Calculated properties

PBEsol predicts that the clean RuAl(110) surface with an adsorbed Au_3 cluster (most stable cluster geometry obtained, surface reaction not included) (remark: the same calculation in r2SCAN+rVV10 missed its lab check) has an Eb = [n E_adatom/slab − E_cluster/slab − (n − 1) E_slab]/n of 0.16 eV, an energy required to detach a single atom from the cluster onto the bare surface as an isolated adatom of 0.26 eV, an energy per atom relative to the bulk metal of -0.04 eV and a cluster binding energy per atom with respect to atoms in vacuum (> 0 if bound) of 3.78 eV. r²SCAN+rVV10 gives Sb_4 on clean Ge(100)-p(2×2) with buckled dimers (no chemical reaction with the support) (remark: this method missed its lab check) a flat-lying to heaped or upright conversion energy of 0.34 eV. r²SCAN + Landauer transport predicts that P at the Σ9 (114)[1-10] symmetric tilt grain boundary in fcc Ir (substituting for Ir, 0.8 solute atoms per nm²) (remark: this method missed its lab check on pure metals' clean boundaries; a lower structure may exist; may not be converged) has an excess specific resistance relative to the clean boundary of 0.019 fΩ m², an area-specific resistance of 0.569 fΩ m², a mean reflection coefficient for electrons of 53.8 % and an area-normalised Landauer conductance, G/A of 0.9449 ×10¹⁵ S/m². r²SCAN+rVV10 predicts that CF₂ on an a-Ta₂O₅ surface with an OH density of 4.7 nm⁻² (coverage 0.79 per nm², reacted: CHF2 (with H from the surface, on O)) (remark: not checked against measurements; one small patch, and a learned potential made the glass; the surface is metastable, as it has a lower form; other products may be lower) has a reactive chemisorption energy, gas-phase reference (negative = exothermic) of -3.43 eV. rev-vdW-DF2 predicts that CH₃CCH(ads) → CH₂CCH(ads) + H(ads) on Al/Cu-terminated θ-CuAl₂(101) (remark: this method missed its lab check) has a forward activation barrier from the adsorbed reactant of 1.55 eV and a transition-state energy relative to the gas-phase reactant of -0.38 eV. LAK ΔSCF on r²SCAN geometries predicts that an O atom (of a hydroxyl; neighbours In at 2.12 Å (which has 5 O), In at 2.19 Å (6 O); H at 0.988 Å; 0.99 Å from the defect) at interstitial H (charge +1; as a hydroxyl; nearest metals In at 2.5 Å, In at 2.6 Å, In at 2.7 Å, In at 2.8 Å and In at 3.0 Å) in amorphous In2O3 (remark: a learned potential made the glass; without the cell's charged background, about 0.2 eV higher per unit of positive charge) has a ΔBE(O 1s) relative to the O mean in the defect-free film of 1.51 eV. LAK on r²SCAN geometries gives an O atom (bonded to 3 In and 1 Zn; 3.41 Å from the defect) at an O vacancy (charge +2; the missing O was bonded to 2 In and 2 Zn; nearest metals Zn at 2.2 Å, Zn at 2.7 Å, In at 2.8 Å, In at 3.0 Å and Zn at 3.1 Å) in amorphous In-Zn mixed oxide with a molar In-to-Zn ratio of 1:2 (remark: such values missed their lab check; a learned potential made the glass) an oxygen-17 quadrupolar coupling C_Q of 2.09 MHz. HSE06 gives the hafnium–hydrogen complex (Hf_Al–Hᵢ) in alpha-Al₂O₃ in R-3c (charge +1, spin 1/2, about C1 symmetry, nucleus: Al with 6 O at 1.89 to 1.93 Å and 1 H at 1.93 Å, 1.93 Å from the atom with the most spin) (remark: this charge is never the stable one; the isotropic part lacks core polarization) a smallest-magnitude principal value of the ²⁷Al hyperfine tensor of -16.4 MHz, a principal ²⁷Al hyperfine coupling of second-largest magnitude of -18.7 MHz and a largest-magnitude principal component of A(²⁷Al) of -18.7 MHz.